Computed values

tetragonal YGe2NbO8 (I-4m2), Bi at the Ge position (Bi_Ge) (site 1 of 2), 1 in 6 by r²SCAN (remark: doubtful: the moment doesn't fit the electron count, so bands are partly filled on this k-mesh) => total magnetic moment per cell 0.777 μB, maximum local spin moment 0.128 μB